Simulation summary

PBEsol ΔSCF on r2SCAN+rVV10 geometries run on pristine Ir(111), Cl atom (bonded to In) of intact adsorbed InCl3, adsorbed at a surface density of 0.98 × 10¹⁴ per cm² (remark: its lab check passed, but had no case like this; at best metastable, as a reacted form is lower; a charge-transfer final state, so the main line may lie higher) finished: Cl 2p3/2 binding energy (referenced to the Fermi level, calibrated to one measured line) = 197.80 eV
PBEsol ΔSCF on r2SCAN+rVV10 geometries run on dried amorphous SiO2, with strained, exposed Si and 1.4 free OH per nm², Cl atom (bonded to Hf, and to Si of the surface; Cl-Hf 2.65 Å, Cl-surface Si 2.21 Å) of intact adsorbed HfCp2Cl2, coverage 0.69 per nm² (remark: its lab check passed, but had no case like this; one small patch, and a learned potential made the glass; the surface is metastable, as it has a lower form) finished: EB(Cl 2p3/2) (adsorbate-free surface E_vac = 0, calibrated to one experimental line) = 205.98 eV
r2SCAN ΔSCF on r2SCAN+rVV10 geometries run on bare Cu(100), Cl atom (bonded to Hf, and to Cu of the surface; one of 4 alike) of intact adsorbed HfCl4, coverage 0.99 per nm² (remark: its lab check passed, but had no case like this) finished: Cl 2p3/2 binding energy (referenced to the Fermi level, calibrated to one measured line) = 198.74 eV
r2SCAN ΔSCF on r2SCAN+rVV10 geometries run on (3OH + H2O)/AlN(0001) with one adsorbate on each top-layer Al, Cl atom (bonded to Al; accepting an H bond from O; one of 3 alike) of intact adsorbed AlCl3, adsorbed at a surface density of 1.00 × 10¹⁴ per cm² (remark: its lab check passed, but had no case like this; the slab has an unscreened polarization field; the surface is metastable, as it has a lower form; the slab's own field lowers the top's lines by roughly 0.55 eV against the substrate's; a bond of the surface opens) finished: EB(Cl 2p3/2) (adsorbate-free surface E_vac = 0, calibrated to one experimental line) = 202.63 eV
HSE06 ΔSCF run on amorphous InGaZnO4 capped with amorphous SiO2, added Cl atom (bonded to 3 In at 2.57 to 2.67 Å; 1.5 Å into the amorphous InGaZnO4 from the interface) at an O vacancy with added Cl (charge +1; 1.5 Å into the amorphous InGaZnO4 from the interface) in a stack (remark: atoms' shifts narrowly missed their lab check; one small model of the interface) finished: Cl 2p3/2 peak position (binding energy, amorphous InGaZnO4 VBM at zero, calibrated to one experimental peak) = 197.76 eV
r2SCAN ΔSCF on r2SCAN+rVV10 geometries run on θ-TaN(0001), with a full layer of NH in the places of the next N, Cl atom (in Cl3H2NTa; bonded to Ta; accepting 2 H bonds from N; one of 3 alike) of the adsorbed product of the step N-TaCl4* + NH2 → N-TaCl3(NH2)* + Cl (earlier: TaCl5 binds at N-H and loses Cl as HCl), adsorbed at a surface density of 1.12 × 10¹⁴ per cm² (remark: its lab check passed, but had no case like this; an idealized termination; the slab is probably too thin, so it may be 0.4 eV off; the product may have lower forms) finished: Cl 2p3/2 binding energy (referenced to the Fermi level, calibrated to one measured line) = 198.78 eV
r2SCAN ΔSCF on r2SCAN+rVV10 geometries run on bare CoSi2(111), ending in a Si-Co-Si trilayer, Cl atom (in Cl5W; bonded to W, and to Si of the surface; one of 2 alike) of reacted WCl6 (split into Cl5W (on Co and Si) and Cl (on Si)), coverage 0.91 per nm² (remark: its lab check passed, but had no case like this; other products may be lower) finished: Cl 2p3/2 binding energy (referenced to the Fermi level, calibrated to one measured line) = 198.93 eV
r2SCAN ΔSCF on r2SCAN+rVV10 geometries run on pristine Co(0001), Cl atom (bonded to Ti, and to 2 Co of the surface; one of 2 alike) of intact adsorbed TiCl4, adsorbed at a surface density of 1.19 × 10¹⁴ per cm² (remark: its lab check passed, but had no case like this) finished: Cl 2p3/2 binding energy (referenced to the Fermi level, calibrated to one measured line) = 198.94 eV
PBEsol ΔSCF on r2SCAN+rVV10 geometries run on pristine rutile TiO2(110), Cl atom (in Cl3Si; bonded to Si, and to Ti of the surface; Cl-Si 2.11 Å, Cl-surface Ti 2.67 Å) of the adsorbed product of the step Si2Cl6 → SiCl3* + SiCl3* (SiCl3 = trichlorosilyl), adsorbed at a surface density of 0.87 × 10¹⁴ per cm² (remark: its lab check passed, but had no case like this; the product may have lower forms) finished: EB(Cl 2p3/2) (adsorbate-free surface E_vac = 0, calibrated to one experimental line) = 205.53 eV
r2SCAN ΔSCF on r2SCAN+rVV10 geometries run on clean InP(110) surface, Cl atom (bonded to In of the surface) of reacted Si2Cl6 (split into Cl5Si2 (on P) and Cl (on In)), adsorbed at a surface density of 0.68 × 10¹⁴ per cm² (remark: its lab check passed, but had no case like this; other products may be lower) finished: EB(Cl 2p3/2) (adsorbate-free surface E_vac = 0, calibrated to one experimental line) = 202.63 eV
HSE06 ΔSCF on r2SCAN+rVV10 geometries run on bare (10-10) β-Si3N4, Cl atom (bonded to Hf, and to Si of the surface; one of 2 alike) of intact adsorbed HfCl4, adsorbed at a surface density of 0.76 × 10¹⁴ per cm² (remark: its lab check passed, but had no case like this; partly dissociated, with a bond stretched by over 18%; at best metastable, as a reacted form is lower) finished: EB(Cl 2p3/2) (adsorbate-free surface E_vac = 0, calibrated to one experimental line) = 206.24 eV
r2SCAN ΔSCF on r2SCAN+rVV10 geometries run on clean α-Al2O3(0001) surface, Cl atom (in Cl3Si; bonded to Si, and to Al of the surface; one of 2 alike) of the adsorbed product of the step SiCl3* → SiCl2* + Cl* (earlier: Si2Cl6 dissociates at its bond to SiCl3; SiCl3 = trichlorosilyl), adsorbed at a surface density of 0.73 × 10¹⁴ per cm² (remark: its lab check passed, but had no case like this; the product may have lower forms) finished: EB(Cl 2p3/2) (adsorbate-free surface E_vac = 0, calibrated to one experimental line) = 204.37 eV